DFT results

C on S's site in 1T-HfS2 (P-3m1) was studied in HSE06, where its d_min(C–Hf), q = -2 equals 2.06 Å and its C off-site displacement, q = -2 equals 0.50 Å. aqueous [Cu(C2H3O2)2]⁻ (linear, singlet, ligand bound by 2 carboxyl O; ligand, in any protonation state: acetate) was studied in B3LYP-D4/C-PCM with no outer waters, where its ZPVE equals 262.8 kJ mol⁻¹ and its coordination number of the Cu center equals 2. the N vacancy in TiN(001)/a-ZrO2/TiN(001) with Δn_O = +5.2 nm⁻² (4.3 Å deep in the electrode from interface 1, site with 6 Ti nearest neighbours, areal density 8.6×10¹³ cm⁻²) was studied in r2SCAN (remark: one site in one model), where its shortest Ti-Ti distance across the vacancy equals 3.05 Å. wurtzite AlN with Mg on 8.33% of the cation sites and Hf on 8.33% of the cation sites ((0001) film at 0% biaxial strain, one quasi-random Al40Mg4Hf4N48 cell) was studied in LDA (remark: not checked against measurements), where its ε⊥^S (static, E ⊥ c) equals 8.66 and its κ33 (static, fixed strain) equals 11.28. A Zn atom (bonded to 4 O; 3.66 Å from the defect) at an O vacancy (charge 0; the missing O was bonded to 2 Ga and 1 Zn; nearest metals In at 2.1 Å, Zn at 2.1 Å, Ga at 2.2 Å, Ga at 2.9 Å and In at 3.2 Å) in amorphous InGaZnO4 was studied in HSE06 on r2SCAN geometries (remark: such values missed their lab check; a learned potential made the glass), where its zinc-67 quadrupolar coupling C_Q equals 20.1 MHz. Within r2SCAN-D4//ωB97X-D3(BJ), the gas-phase dissociation Zn(MeCp) → Zn + MeCp (remark: not checked against measurements) is found to have a D_0 of 0.64 eV. Within HISS, interstitial H in amorphous In-Ga oxide (In:Ga = 1:1) (mean over sites, Fermi level at the conduction band minimum, against ½H2) (remark: a learned potential made the glass; not checked against measurements) is found to have an E^f (q = +1) of -0.40 eV and a ΔEf for q = -1, considering only hydridic H for q = -1 of 0.80 eV. The band of the N-H stretch of weakly hydrogen-bonded NH bonded to two Si (one mode per cell) at the reacting site before the step N-H* + SiMe2(NMe2)2 → N-SiMe2(NMe2)* + HNMe2 on NH2/NH-terminated β-Si3N4(0001) (6.0 NH2 nm⁻², 6.0 NH nm⁻²) (1.5 nm² supercell) was studied in r2SCAN+rVV10 (remark: such values missed their lab check in r2SCAN+rVV10; rough for a hydrogen-bonded group), where its anharmonic wavenumber ν̃_anh (Morse approximation) equals 3222 cm⁻¹. Within r2SCAN, Cl on O's site in amorphous In-Ga-Zn oxide (In:Ga:Zn = 1:1:2) (at an O site originally bonded to In at 2.04 Å, Zn at 2.07 Å, Zn at 2.10 Å, In at 2.17 Å, Fermi level at the conduction band minimum, against ½Cl2 and ½O2) (remark: a learned potential made the glass; not checked against measurements; one site in one model; in a larger cell the conduction band may take its electrons; includes a lasting rearrangement of the glass) is found to have an E^f (q = -1) of 1.83 eV. Within r2SCAN, a Ni atom occupying a N lattice site (Ni_N) in TaN (P-6m2) (remark: not checked against measurements; may not be converged with the cell's size) is found to have a defect formation energy of dissolved Ni, chemical potentials set by bulk Ni and N2 of 8.13 eV. Within ωB97M(2)//PBE0-D3(BJ), the gas-phase reaction Ti(OMe)4(NMe3) → Ti(OMe)4 + NMe3 (remark: not checked against measurements) is found to have a bond dissociation enthalpy, ΔH_298 of 66.6 kJ mol⁻¹. Within r2SCAN, a single Co impurity atom in a borosilicate glass of composition four B to 15 Si (q = 0, cell-to-cell mean) (remark: the glass is a bond-switching model) is found to have a Bader charge of Co at the start of migration of 0.72 e, a net spin moment at the initial site of the migration path of 2 μB, a nearest-neighbor distance of Co in the initial state of migration of 1.79 Å and a strain energy of the glass in the initial state of migration of 5.91 eV. the gas-phase electron-impact dissociative ionization e + TaCl5(CO) → TaCl4(CO)⁺ + Cl + 2e was studied in B2GP-PLYP-D3(BJ)//ωB97X-D3(BJ) (remark: not checked against measurements), where its 0 K thermochemical threshold energy equals 10.73 eV. Within transition-state theory on optB88-vdW//r2SCAN+rVV10, HfCl4 adsorbed on a full inhibitor layer of 1-hexyne (bound by BuCCH → C6H9* + ½ H2; 6.3 per nm²) on pristine Ru(0001) (10 Pa gas pressure, 1.57 nm² cell) (remark: not checked against measurements; with estimated vibrations) is found to have a log₁₀ of the equilibrium fractional surface coverage of the undissociated molecule at 250 °C, reactions excluded of -9.1. Within r2SCAN-D4//ωB97X-D3(BJ), the gas-phase dissociative electron attachment e⁻ + Me2SO2 → CH3SO2 + CH3⁻ (parent molecule: dimethyl sulfone) (remark: not checked against measurements) is found to have a 0 K thermochemical threshold energy of 2.81 eV. Within ωB97M-V//r2SCAN+rVV10, the etch step (*Si)SiH2Cl → *SiH + SiHCl(g) (SiHCl leaving) on H-terminated Si(111) with one H per top-layer Si atom (surface unit cell of 1.15 nm²) (remark: r2SCAN+rVV10 missed its lab check on desorption) is found to have a reaction energy to the separated products of 2.28 eV.